Computed values

At the DFT-r2SCAN level, Ta8CoSi3 [Cmme] shows a shear elastic modulus of 122 GPa and an E of 311 GPa.

At the r2SCAN+rVV10 with HSE06 band edges level, Fm-3m LiF(100) on Fm-3m CsF(100) shows a valence band offset E_v(film) − E_v(substrate) of -1.72 eV and a conduction band offset E_c(film) − E_c(substrate) of 2.78 eV.

At the r2SCAN+rVV10 level, Fm-3m NaCl(100) with a Cmcm LaRh(010) overlayer (remark: this method failed a lab check: work of separation) shows a work of separation W_sep of 0.780 J m-2.

According to r2SCAN+rVV10, Pnma YFeO3(110) with a Pnma Sr2Si(100) overlayer has a work of separation W_sep of 1.89 J m-2, a minimum distance across the interface d_min of 2.32 Å and a dipole-induced potential shift at the interface of -0.901 eV.

According to HSE06 + SOC, the junction between ZnS0.5Te0.5 and AlAs, (110) orientation, at the in-plane lattice constant of GaAs0.71P0.29 (remark: this method failed a lab check: barrier for electrons) has a conduction band offset E_c(second layer) − E_c(first layer) of -0.322 eV.

According to r2SCAN+rVV10 with HSE06 band edges, monolayer SnS2 on Tl(10-10) (remark: this method failed a lab check: a barrier's change between two contacts, against spectra) has an n-type Schottky barrier height of 0.170 eV and a p-type Schottky barrier height of 2.29 eV.

At the r2SCAN+rVV10 level, Fm-3m Au(110) on P4/mcc NbTe4(100), fit 2 shows a work of separation W_sep of 1.07 J m-2, a minimum distance across the interface d_min of 2.64 Å and a contact potential difference V_CPD of 0.213 eV.

According to r2SCAN+rVV10 with HSE06 band edges, the Fm-3m Cu(111)/R-3c InF3(0001) interface (remark: this method failed a lab check: a barrier's change between two metals on one substrate) has an n-type Schottky barrier height of 1.32 eV and a p-type Schottky barrier height of 5.12 eV.